DFT results

LDA predicts that a two-dimensional crystal of NbSn₂PtS₈ (P2/m, monoclinic) (2 layers) (remark: doubtful) has a density of states within about 0.2 eV of the Fermi level of 0.315 states/eV per atom.
LDA gives a neutral missing S atom (VS) (site 5 of 5) in Pb₅Sn₂S₅Se₂ (Cm, monoclinic) (42-atom cell) a computed gap between filled and empty levels of 0.157 eV and a computed widest gap near the Fermi level of 0.210 eV.
PBEsol predicts that a neutral missing La atom (VLa) in LaCu₂Al₃ (P6/mmm, hexagonal) (72-atom cell, from the pure elements) (remark: doubtful) has a formation energy of 4.23 eV.
r²SCAN+D3(BJ) predicts that Nb₇AlB₆ (P1̄, triclinic) (far pair) has a density of states within about 0.4 eV of the Fermi level of 0.246 states/eV per atom.
r2SCAN gives neutral antisite Al on the Ba sublattice (AlBa) (14-fold site) in Ba₄SrGaAl₅ (P6̄m2, hexagonal) (44-atom cell) a mean outward shift of the defect site's first shell of neighbours of -0.164 Å and a largest shift of a host atom of 0.656 Å.
PBEsol gives Mo2PtC (P-3m1) a formation energy of -0.20 eV/atom.
HSE06 gives a neutral missing Te atom (VTe) (site 1 of 2) in La₈Ge₃AsTe₄ (R3̄m, rhombohedral) (32-atom cell) a density of states within about 0.4 eV of the Fermi level of 0.309 states/eV per atom.
HSE06 gives Pd substituting for Rh (PdRh) in EuRhAl₄Si₂ (P4/mmm, tetragonal) (1 in 4) (remark: doubtful: it includes the strain energy of another functional's geometry) a substitution energy of 0.78 eV.
r2SCAN predicts that Si substituting for Al in LiZn2AlO4 (I-42m) (1 in 5) (remark: doubtful) has a substitution energy of 1.65 eV.
PBEsol predicts that Ir substituting for In (IrIn) in rock-salt indium monophosphide (25% Ir) has a density of states within about 0.4 eV of the Fermi level of 0.436 states/eV per atom.
WC predicts that Al substituting for Zn (AlZn) (site 2 of 5) in TiAg₃Zn₁₂ (P4/mmm, tetragonal) (8.33% Al) has a density of states within about 0.4 eV of the Fermi level of 0.381 states/eV per atom.
WC predicts that the (001) face of InGaAl₂O₆ (C2/c, monoclinic) (10.4 Å film) has an ionization potential of 6.95 eV.
HSE06 predicts that La₂YIn₃SeS₅ (Cm, monoclinic) has an energy of mixing from La2YIn3S6 and La2YIn3Se6 in the C2/m structure of -1.852 meV/atom.
r²SCAN+SOC gives Nb substituting for Ta (NbTa) (site 1 of 2) in HfTa₂MoC₃ (R3m, rhombohedral) (1 in 8) (remark: doubtful: it includes the strain energy of another functional's geometry) a substitution energy of 0.19 eV.
PET-MAD-S 1.6 (machine-learned potential) predicts that the (100) face of Y₂RuF₂ (I4/mmm, tetragonal) (12.2 Å film) has a surface energy of 1.18 J/m2.
r2SCAN gives the neutral O self-interstitial (Oᵢ) in K₃ZrTa₂O₉ (P3̄m1, trigonal) (45-atom cell, from the pure elements) a formation energy of 1.42 eV.
r²SCAN+D4 gives Si substituting for P in Ga6N3P2As (C222) (1 in 4) a net spin moment of the cell of 0.925 μB and a largest spin moment on one atom of 0.135 μB.
PBEsol gives SrTiNiAs2 (I-4m2) a bulk modulus of 72 GPa.
PBEsol predicts that Sc substituting for Ta (ScTa) in TiTaMoRu (F4̄3m, cubic) (1 in 8) has a substitution energy of 0.85 eV.
PET-MAD-S 1.6 (machine-learned potential) gives SrIrSi (P2₁3, cubic) a shear modulus (Hill average) of 29.66 GPa, a Young's modulus (Hill average) of 80.82 GPa, an elastic constant C11 of 125.2 GPa, an elastic constant C12 of 84.23 GPa, an elastic constant C44 of 38.04 GPa and a Poisson's ratio (Hill average) of 0.362.
PET-OMAD-S (machine-learned potential) gives HfNb₃Mo₂N₆ (P3m1, trigonal) a formation energy of -1.09 eV/atom.
PBEsol predicts that Rb4CaCdSn2 (C2/m) has a computed band gap of 0.00 eV.
PBEsol predicts that Mn substituting for Co (site 1 of 7) in Ru3Rh4Co7 (P3m1) (4.76% Mn) has a density of states within about 0.4 eV of the Fermi level of 1.226 states/eV per atom, a spin polarisation near the Fermi level of -6.47 %, a net spin moment of the cell of 33.08 μB and a largest spin moment on one atom of 2.489 μB.
WC gives Lu substituting for Te (LuTe) (next to 3 As) in Ge₂As₂Te₅ (P3̄m1, trigonal) (5% Lu) a computed gap between filled and empty levels of 0.000 eV.